| formula | case | theory | remark | energy change on moving the substituent from the eighth atomic layer to the outermost layer (negative if favourable) [eV] | segregation energy from layer 8 to layer 2, negative if favorable [eV] | segregation energy from the eighth atomic layer to the third atomic layer (negative if favourable) [eV] | segregation energy from the eighth atomic layer to the fourth atomic layer (negative if favourable) [eV] | segregation energy from the eighth atomic layer to the top atomic layer, with that site's H gone to the gas as ½ H2 (negative if favourable) [eV] |
|---|---|---|---|---|---|---|---|---|
| H/Ge(111) | neutral In atom on Ge's site, slab model with a 1.25 nm² lateral cell | RPBE//r2SCAN+rVV10 | r2SCAN+rVV10 missed its lab check | 0.06 | -0.02 | -0.08 | 0.00 | 0.20 |